DFT results

Task: estimate the DFT (r2SCAN) result for Y3IrCuNiAl3 in P-62m.
Answer: crystal density 6.449 g/cm3, average nearest-neighbor distance 2.716 angstrom, a-axis lattice constant 6.931 angstrom and c 8.197 angstrom